With DFT (PBEsol), we obtain for the platinum silicide PtSi [P4/nmm, tetragonal] (remark: without LO-TO splitting) a highest zone-center phonon of 392 cm⁻¹.
Calculations on Sn2Ge4SiC [Fmm2, orthorhombic] (under uniaxial strain of +1.6% in the [001] direction) with DFT (r2SCAN) (remark: without LO-TO splitting) yield a highest zone-center phonon of 546 cm⁻¹.
With DFT (r2SCAN), we obtain for the scandium magnesium selenide Sc2MgSe4 [R3m, rhombohedral] (remark: without LO-TO splitting) a highest zone-center phonon of 322 cm⁻¹.
With HSE03, we obtain for 211 MAX phase Ta2AlC (remark: without LO-TO splitting) a highest zone-center phonon of 691 cm⁻¹.
With DFT (r2SCAN), we obtain for BaCaIn2AsP [C2/m, monoclinic] (remark: without LO-TO splitting) a highest zone-center phonon of 274 cm⁻¹.
With DFT (PBEsol), we obtain for Rb2K3AuO2Te [Pmm2] (remark: without LO-TO splitting) a highest zone-center phonon of 593 cm⁻¹.
With DFT (PBEsol), we obtain for Cs2K2Cd4AsP3 [Cm, monoclinic] (at p = 0.5 GPa) (remark: without LO-TO splitting) a highest zone-center phonon of 302 cm⁻¹.
With rVV10, we obtain for VMoNbS6 [Cm] (+1% biaxial strain in the (001) plane) (remark: without LO-TO splitting) a highest zone-center phonon of 388 cm⁻¹.
Calculations on the cobalt aluminum silicide Co2AlSi2 [P-3m1, trigonal] (biaxially strained by +1% in the (0001) plane) with DFT (PBEsol) (remark: without LO-TO splitting) yield a highest zone-center phonon of 442 cm⁻¹.
With DFT (r2SCAN), we obtain for the barium calcium tin oxide BaCaSn3O8 [Cm, monoclinic] (remark: without LO-TO splitting) a highest zone-center phonon of 634 cm⁻¹.
Calculations on intermetallic Cu7Ag [Fm-3m, cubic] with EAM (force field) (remark: without LO-TO splitting) yield a highest zone-center phonon of 263 cm⁻¹.
Calculations on hexagonal close-packed Lu with HSE12 (remark: without LO-TO splitting) yield a highest zone-center phonon of 124 cm⁻¹.